Computed values

Crystal & Case & Method & Remark & Result \\
\hline
ZrSiO4 glass & reaction Si-O + NH3 → Si-NH2 + H-O of one molecule with one Si-O bond, for cleavage of one typical Si–O bond of length 1.64 Å, Si center bound to 4 O, departing O bound to 1 Si and 2 Zr, angles at O of 113° and 132° to the bond & transition-state theory on r2SCAN+rVV10 & not checked against measurements; a learned potential made the glass; other bonds change too; the search is unsure in glasses with a metal; includes the molecule's move from another atom, where it may react more easily; rough, as the saddle's unstable mode wasn't resolved; no tunnelling or back reaction & log10 of the rate constant in s⁻¹ (once the molecule is beside the bond, 400 °C) -11.6; log10 of the rate constant in s⁻¹ (once the molecule is beside the bond, 900 °C) -1.5 \\
inward diffusion of B at the stepped Ru(10-15) surface & 1.0 B atoms/nm², from its most stable site on the surface to that up to 2.15 Å deep & r2SCAN+rVV10 + harmonic transition-state theory on rescaled rev-vdW-DF2 geometries and vibrations & not checked against measurements; the highest saddle may be that of a move along the surface; the saddle leads to a state with a displaced host atom & log10 of the rate constant in s⁻¹ (200 °C) -6.1; log10 of the rate constant in s⁻¹ (300 °C) -2.7; log10 of the rate constant in s⁻¹ (400 °C) -0.4 \\